Simulation summary

reaction Ru(dmpd)2(g) + 13 O3(g) → Ru(s) + 14 CO2(g) + 11 H2O(g), dmpd: 2,4-dimethylpentadienyl by ωB97M-V with measured sublimation enthalpies (remark: this method missed its lab check) -> reaction enthalpy at 298 K -109.25 eV